ordered Al0.125In0.25Ga0.625As0.875Sb0.125 (space group Pm)
functional: SCAN+rVV10
remark: doubtful: it includes the strain energy of another functional's geometry
mixing energy relative to In3Ga5As7Sb and Al3Ga5As7Sb in the Pm structure: 7.453 meV/atom

V2CrS6 (space group C2/m)
functional: DFT-r2SCAN
computed band gap: 0.00 eV

Fe7Ni (space group R-3m)
functional: PBEsol+DMFT
largest long-lived d-shell local moment in the paramagnetic state: 2.111 μ_B
max. instantaneous d moment: 2.520 μ_B

Cr2ZnC(11-20) slab (space group R-3m), thickness t = 8.4 Å
functional: DFT-r2SCAN
density of states N(E) averaged over approximately E_F ± 0.2 eV: 0.552 states/eV per atom
spin polarization near E_F: -1.16 %
maximum site-projected spin moment: 3.246 μ_B

MnAuO3(100) slab (space group P2_1/m), thickness t = 4.4 Å
functional: r2SCAN+rVV10
remark: not the ground state
ionization potential (IP): 6.61 eV

NiC4N2H8O4 (space group C2/m), atomically thin sheet, number of layers: 1
functional: r2SCAN+rVV10
conduction band minimum below the vacuum level: 2.74 eV

titanium monoxide (TiO) (space group Pm)
functional: DFT-r2SCAN
density of states N(E) averaged over approximately E_F ± 0.4 eV: 0.222 states/eV per atom

YSc8(110) slab (space group I4/mmm), thickness t = 20.7 Å
functional: WC
remark: doubtful: it includes the strain energy of another functional's geometry
specific surface energy: 1.30 J/m2

CZTSe (Cu2ZnSnSe4) (space group I-42m), scandium dopant on a copper site, 1 out of 10
functional: GAM
computed energy gap between occupied and unoccupied states: 0.000 eV

HfTaAg(100) slab (space group P4/nmm), thickness t = 13.5 Å
functional: MS-PBEl
remark: doubtful: it includes the strain energy of another functional's geometry
specific surface energy: 2.05 J/m2

Ti4N (space group Cmmm), neutral vacancy on the titanium sublattice (14-fold site), 30-site supercell
functional: DFT-r2SCAN
density of states N(E) averaged over approximately E_F ± 0.4 eV: 0.836 states/eV per atom

Rb2ScAgF6 (space group Fm-3m), neutral vacancy on the rubidium sublattice, 30-atom supercell, referenced to the pure elements
functional: WC
formation energy E_f: 4.88 eV

CaAu2In (space group Fm-3m), mercury dopant on a gold site, 1 out of 16
functional: DFT-HSE06
density of states N(E) averaged over approximately E_F ± 0.4 eV: 0.314 states/eV per atom

Ni7Ge4 (space group P-6m2), neutral vacancy on the nickel sublattice (site 1 of 4), 33-atom supercell, Ni-rich conditions
functional: DFT (LDA)
remark: doubtful: it includes the strain energy of another functional's geometry
formation energy E_f: 0.30 eV

PdCu3Ag5 (space group Imm2)
functional: N12
heat of formation: 0.02 eV/atom

ScTiCo2 (space group P4/mmm)
functional: PBEsol+SOC
density of states N(E) averaged over approximately E_F ± 0.2 eV: 0.632 states/eV per atom
maximum site-projected spin moment: 0.747 μ_B
maximum absolute site-resolved orbital moment m_orb: 0.034 μ_B